DFT results

Crystal	System	Method	Remark	E_B(Si 2p, with defect) − E_B(Si 2p, same atom without defect) [eV]
(100)-oriented orthorhombic Hf0.5Zr0.5O2 on amorphous SiO2	Si atom (bonded to 3 O at 1.64 to 1.73 Å and 1 Hf at 2.83 Å; 1.3 Å from the defect's centre; 0.4 Å into the amorphous SiO2 from the interface) at an O vacancy (charge -1; spin moment 1 μB; 0.3 Å into the orthorhombic Hf0.5Zr0.5O2 from the interface) in a stack	HSE06 ΔSCF	atoms' shifts narrowly missed their lab check; one small model of the interface; the alloy is an ordered stand-in; the mean of any spin-split line; the frozen core made Si's shifts 12% too large in test molecules	-1.80